1. In$_2$Al$_2$PNSb$_2$ (space group P3m1, no. 156), 2 + 2 superlattice: GGA-PBE heat of formation -0.07 eV atom⁻¹
2. Ni6GaGe (space group P4/mmm), 1 + 1 superlattice: GGA-PBE magnetization M 0.12 μB per atom
3. Pb$_3$CdTe$_2$Se$_2$ (space group Cm, no. 8), 1 + 1 superlattice: GGA-PBEsol (remark: doubtful) average electron effective mass 0.18 m_0
4. Bi$_2$Te$_2$S, sheet: RPBE+D3 calculated E$_g$ 1.02 eV
5. Pt (space group Fm-3m): r²SCAN DOS within ~0.4 eV of E$_F$ 1.473 states/eV per atom
6. zircon-type BNbO$_4$: GGA-PBEsol (remark: doubtful) average electron effective mass 3.58 m_0
7. Ti$_2$NiCu (space group P4/nmm, no. 129): PET-OMat-S (machine-learned potential) heat of formation -0.25 eV atom⁻¹
8. ordered GeS$_{0.25}$Se$_{0.75}$ (space group Pm, no. 6): rev-vdW-DF2 average electron effective mass 0.24 m_0